Simulation summary

[PBEsol ΔSCF on r2SCAN+rVV10 geometries] bare W(110), surface W atom (bonded to H and 10 W, and to C of the adsorbate; level with the adsorbate-free surface's top heavy atom) beside intact adsorbed MeCHO, coverage 0.88 per nm² (remark: its lab check passed, but had no case like this): core-level W 4f7/2 binding energy (from the Fermi level, calibrated to one measured line) = 31.26 eV, core-level W 4f7/2 binding-energy shift (relative to the substrate's own line) = -0.13 eV